Calculated properties

Formula & System & Functional & Remark & Result \\
\hline
the Σ3 (55-4)/(-1-18)[1-10] asymmetric tilt grain boundary in bcc Mo & - & r2SCAN & not checked against measurements & work of separation, W$_{sep}$ 5.49 J m-2 \\
clean (0001) surface of ruthenium & reaction Hf(OtBu)4 → C16H35HfO4* + H* (by C-H scission; Hf(OtBu)4 = tetrakis(tert-butoxo)hafnium) at a full inhibitor layer of bis(dimethylamino)dimethylsilane (bound by SiMe2(NMe2)2 → SiC6H17N2* + ½ H2; 1.9 per nm²), less one molecule per cell,, in-plane cell area 1.57 nm², pressure of the gas 10 Pa & transition-state theory on rev-vdW-DF2//r²SCAN+rVV10 & not checked against measurements; assumes that the H is carried off; with estimated vibrations & log10(net TOF / s⁻¹) at 150 °C, without competing reactions 0.9; log10(net TOF / s⁻¹) at 250 °C, without competing reactions -0.4; log10(net TOF / s⁻¹) at 350 °C, without competing reactions -1.2 \\
dissociation of SiCl$_3$I* into SiCl$_3$* and I* on the Si-terminated TiSi(210) surface (lattice parameters b < c < a) & - & rev-vdW-DF2 & - & Si–I distance in the transition state, breaking bond 2.57 Å; rigid-slab imaginary frequency at the first-order saddle point, given as a positive number 43 cm^-1; net atomic Bader charges summed over the adsorbate in the transition state -0.19 e; E$_{ZPE}$(TS) − E$_{ZPE}$(IS) -0.02 eV \\
beta-silicon nitride & vacancy–vacancy defect pair (V$_\text{N}$–V$_\text{Si}$), at the N site with 3 Si neighbors (average distance 1.74 Å), spin moment 1 μB in the 0 charge state and 0 μB in the -1 charge state, with the 0 charge state in a metastable structure & DD-r²SCAN & - & total mass-weighted distortion ΔQ (0/-1) 0.96 amu^½ Å; ΔR$_{max}$ between charge states 0 and -1 0.10 Å \\